compound; system; theory; remark; result
SiO2/Si(111) interface; "Si atom (bonded to 3 Si at 2.36 to 2.37 Å; 0.0 Å from the defect's centre; 0.4 Å into the Si from the interface) at a Si dangling bond (backed by three Si, a centre of the Pb family) (charge -1; 0.4 Å into the Si from the interface) in a stack"; HSE06 ΔSCF; "atoms' shifts narrowly missed their lab check; one small model of the interface; the frozen core made Si's shifts 12% too large in test molecules"; E_B(Si 2p, with defect) − E_B(Si 2p, same atom without defect) -1.53 eV
Si; selenium-selenium pair (Se_Si–Se_Si), charge +2, atom: Si with 3 Si at 2.32 to 2.36 Å and 1 Se at 2.39 Å, 2.4 Å from the defect; PBEsol ΔSCF on r2SCAN geometries; "such values missed their lab check; one k-point can split like atoms by about 0.3 eV; the frozen core may make Si's shifts 10 to 20% too large"; Si 2p core-level shift relative to the perfect crystal 1.15 eV
SiO2 on 4H-SiC(11-20); "Si atom (bonded to 1 O at 1.65 Å and 3 C at 1.84 to 1.90 Å; 0.8 Å into the 4H-SiC from the interface) in a stack"; PBEsol ΔSCF on HSE06 geometries; "atoms' shifts narrowly missed their lab check; one small model of the interface; the frozen core made Si's shifts 12% too large in test molecules"; "ΔBE(Si 2p) vs. the 4H-SiC interior mean 0.54 eV; Si 2p BE shift excluding final-state screening, referenced to the mean line in the interior of the 4H-SiC 0.21 eV; electronic relaxation contribution to the Si 2p BE shift from the average over interior silicon atoms of the 4H-SiC 0.33 eV"